Calculated properties

* Sr2Co2GeSi (space group P4mm): DFT (r2SCAN) reflectance (589 nm) 42.15 %, optical constant n at 589 nm 2.000, extinction coefficient κ (λ = 589 nm) 2.197, optical constant n at 193 nm 1.459, extinction coefficient κ (λ = 193 nm) 1.344
* δ-WN (space group P-6m2): HSE03 electronic DOS in a window of about ±0.2 eV centered on the Fermi energy 0.452 states/eV per atom, average band velocity magnitude at E_F 8.034 10⁵ m/s